First-principles data

* BaCO₃ (barium carbonate) (Pnma): LDA theoretical energy gap 4.09 eV
* Al₂NP (P3m1), at 15 GPa: PBEsol volume per atom 13.5 Å3/atom